CN$_4$NbZr$_4$ (space group R3m, No. 160)
functional: MACE-MPA-0 (machine-learned potential)
C$_{44}$: 157.0 GPa
polycrystalline Poisson's ratio ν (Hill average): 0.285
longitudinal wave velocity of the polycrystalline aggregate: 7.856 km/s
isotropic aggregate V$_S$: 4.306 km/s
Debye temperature from elastic wave velocities: 622.0 K

Be$_3$Cd$_4$S$_6$Se (space group R3m, No. 160)
functional: PET-OMat-S+D3(BJ) (machine-learned potential)
C$_{44}$: 18.28 GPa
polycrystalline Poisson's ratio ν (Hill average): 0.344
longitudinal wave velocity of the polycrystalline aggregate: 4.673 km/s
isotropic aggregate V$_S$: 2.276 km/s
Debye temperature from elastic wave velocities: 278.6 K

BaN$_2$Zr (space group I$\bar{4}$2d, No. 122)
functional: PET-MAD-S 1.6 (machine-learned potential)
C$_{44}$: 38.40 GPa
polycrystalline Poisson's ratio ν (Hill average): 0.363
longitudinal wave velocity of the polycrystalline aggregate: 4.689 km/s
isotropic aggregate V$_S$: 2.177 km/s
Debye temperature from elastic wave velocities: 271.9 K

PtAl5 (space group P-3m1)
functional: EAM (force field)
remark: doubtful: it relaxed to a cell whose proportions differ from the given one's by over 8%
C$_{44}$: 33.19 GPa
polycrystalline Poisson's ratio ν (Hill average): 0.328
longitudinal wave velocity of the polycrystalline aggregate: 4.966 km/s
isotropic aggregate V$_S$: 2.511 km/s
Debye temperature from elastic wave velocities: 333.0 K

BaGe$_2$PdRu (space group I$\bar{4}$m2, No. 119)
functional: MACE-MPA-0 (machine-learned potential)
C$_{44}$: 38.85 GPa
polycrystalline Poisson's ratio ν (Hill average): 0.299
longitudinal wave velocity of the polycrystalline aggregate: 3.800 km/s
isotropic aggregate V$_S$: 2.034 km/s
Debye temperature from elastic wave velocities: 240.6 K

Cl$_6$CrMgRb (space group P312, No. 149)
functional: PET-OMat-S (machine-learned potential)
C$_{44}$: 6.54 GPa
polycrystalline Poisson's ratio ν (Hill average): 0.293
longitudinal wave velocity of the polycrystalline aggregate: 3.528 km/s
isotropic aggregate V$_S$: 1.910 km/s
Debye temperature from elastic wave velocities: 206.3 K

AlC$_2$Cr$_2$Zr (space group P6$_3$/mmc, No. 194)
functional: PET-OMat-S (machine-learned potential)
C$_{44}$: 118.0 GPa
polycrystalline Poisson's ratio ν (Hill average): 0.208
longitudinal wave velocity of the polycrystalline aggregate: 7.094 km/s
isotropic aggregate V$_S$: 4.308 km/s
Debye temperature from elastic wave velocities: 616.8 K

Al$_2$Ba$_3$O$_6$ (space group I4/mmm, No. 139)
functional: SevenNet-0 (machine-learned potential)
C$_{44}$: 46.88 GPa
polycrystalline Poisson's ratio ν (Hill average): 0.283
longitudinal wave velocity of the polycrystalline aggregate: 5.477 km/s
isotropic aggregate V$_S$: 3.015 km/s
Debye temperature from elastic wave velocities: 403.5 K

ZrP2O6H2 (space group P-3m1), on the lattice of ZrP2O6F2
functional: SevenNet-0+D3(BJ) (machine-learned potential)
C$_{44}$: 11.31 GPa
polycrystalline Poisson's ratio ν (Hill average): 0.228

SmB5C (space group P4mm)
functional: SevenNet-l3i5 (machine-learned potential)
C$_{44}$: 31.18 GPa
polycrystalline Poisson's ratio ν (Hill average): 0.338
longitudinal wave velocity of the polycrystalline aggregate: 6.808 km/s
isotropic aggregate V$_S$: 3.368 km/s
Debye temperature from elastic wave velocities: 527.0 K

Li6AsBi (space group P-6m2)
functional: PET-OMat-S+D3(BJ) (machine-learned potential)
C$_{44}$: 19.31 GPa
polycrystalline Poisson's ratio ν (Hill average): 0.159
longitudinal wave velocity of the polycrystalline aggregate: 4.282 km/s
isotropic aggregate V$_S$: 2.728 km/s
Debye temperature from elastic wave velocities: 346.4 K

CdRhTe (space group F$\bar{4}$3m, No. 216)
functional: r²SCAN
C$_{44}$: 15.60 GPa
polycrystalline Poisson's ratio ν (Hill average): 0.411
longitudinal wave velocity of the polycrystalline aggregate: 3.807 km/s
isotropic aggregate V$_S$: 1.478 km/s
Debye temperature from elastic wave velocities: 179.2 K

SrMg2PbGe (space group I4mm)
functional: PET-MAD-S 1.6 (machine-learned potential)
C$_{44}$: 23.96 GPa
polycrystalline Poisson's ratio ν (Hill average): 0.235
longitudinal wave velocity of the polycrystalline aggregate: 3.800 km/s
isotropic aggregate V$_S$: 2.235 km/s
Debye temperature from elastic wave velocities: 247.8 K

Ge$_3$LaMg$_4$ (space group P4/mmm, No. 123)
functional: PET-OMat-S (machine-learned potential)
C$_{44}$: 25.15 GPa
polycrystalline Poisson's ratio ν (Hill average): 0.280
longitudinal wave velocity of the polycrystalline aggregate: 4.666 km/s
isotropic aggregate V$_S$: 2.581 km/s
Debye temperature from elastic wave velocities: 303.8 K

GePTe$_3$ (space group R$\bar{3}$, No. 148)
functional: MACE-MPA-0+D3(BJ) (machine-learned potential)
C$_{44}$: 10.82 GPa
polycrystalline Poisson's ratio ν (Hill average): 0.307

SSe$_7$Sn$_3$Ti (space group P3m1, No. 156)
functional: PET-MAD-S 1.6+D3(BJ) (machine-learned potential)
C$_{44}$: 9.13 GPa
polycrystalline Poisson's ratio ν (Hill average): 0.271